DFT results

## hexagonal Pb3SeTe2 (P-6m2), with the lattice vectors of Ca3SeTe2
LDA results
calculated band gap: 0.2 eV

## orthorhombic Li5PS4Cl2 (Amm2)
TPSS results
calculated band gap: 3.0 eV

## rock-salt SnTe (Fm-3m), +2.25% biaxial strain in the (0001) plane
GGA-PBE results
calculated band gap: 0.0 eV
experiment: unstrained SnTe (NaCl type, Fm-3m): band gap 0.3 eV

## tetragonal TaZrBa2O6 (P4/mmm)
LAK results
calculated band gap: 0.0 eV

## orthorhombic SnSiO4 (Cmmm), ε_biax = -3% in the (001) plane, all other strains zero
HSE06@PBE results
calculated band gap: 4.9 eV

## tetragonal NbTaO5 (I4mm)
HSE06@PBE results
calculated band gap: 3.1 eV

## Ni2AsBr (P-6m2), at 5 GPa
WC results
calculated band gap: 0.0 eV

## trigonal Hg2SSe (P3m1), ε_biax = -3.6% in the (0001) plane, all other strains zero
LDA results
calculated band gap: 0.0 eV